Computed values

Rh(CH2CHCH2)2(CH2CHCH)* on Rh(211) by rev-vdW-DF2 -> shortest Rh(adsorbate)–Rh(surface) bond length 2.67 Å, shortest adsorbate-to-substrate C–Rh bond distance 2.07 Å, shortest adsorbate-to-substrate H–Rh bond distance 1.93 Å, r_max(C–H), adsorbate-internal bonds 1.15 Å, r_max(Rh–C), adsorbate-internal bonds 2.24 Å, maximum C-C bond length within the adsorbate 1.47 Å